{"compound": "amorphous HfO2 sandwiched between Ti3AlC(001) electrodes", "system": "O atom (bonded to 4 Hf at 2.03 to 2.46 Å; 3.2 Å from the defect's centre; 4.5 Å into the amorphous HfO2 from the electrode's outer plane) at Cl on O's site (1.9 Å into the amorphous HfO2 from the electrode's outer plane) in a stack", "method": "PBEsol ΔSCF on r2SCAN geometries", "remark": "atoms' shifts narrowly missed their lab check; one small model of the interface; the stack's own moments are left out", "core-level O 1s binding-energy shift (relative to the same atom without the defect) [eV]": 0.18, "initial-state part of the O 1s shift (relative to the same atom without the defect) [eV]": 0.27, "final-state (screening) part of the O 1s shift (relative to the same atom without the defect) [eV]": -0.09}
{"compound": "InGaZnO4", "space_group": "P2/m", "system": "N on O's site next to interstitial H, with its cations ordered, on the O site with 2 Ga + 2 Zn neighbours at a mean 2.03 Å, net spin 1 μB at charge +1 and 0 μB at charge 0, in a metastable form at charge 0", "method": "r2SCAN meta-GGA", "remark": "one charge is never the lowest (negative U); the pair isn't bound at some charges", "mass-weighted displacement ΔQ between the charge states (+1/0) [amu^½ Å]": 4.28, "largest displacement of an atom between the charge states (+1/0) [Å]": 0.35}
{"compound": "hexagonal lanthanum(III) oxide", "system": "O vacancy defect paired with Hf on the La site (v_O–Hf_La), charge -3, spin 1, on the O site with 4 La at a mean 2.39 Å, about Cs symmetry, nucleus: O with 1 Hf at 2.04 Å and 3 La at 2.43 to 2.61 Å, 2.61 Å from the atom with the most spin", "method": "HSE06 hybrid DFT", "remark": "the ground state is unsure; the sign means little, as η is near 1", "quadrupole coupling eQVzz/h of ¹⁷O [MHz]": -1.00, "field-gradient asymmetry η": 0.90}
{"compound": "H_i close to the Ge(001)–GeO2 boundary", "system": "7.7 Å from interface 2 into the Ge, q = +1: bonded to 2 Ge, q = -1: bonded to 1 Ge", "method": "HISS", "remark": "one site in one model; shallow levels aren't counted; its depth differs with its charge", "stable charge with the Fermi level at the VBM of Ge [e]": 1, "stable charge with the Fermi level at the CBM of Ge [e]": -1}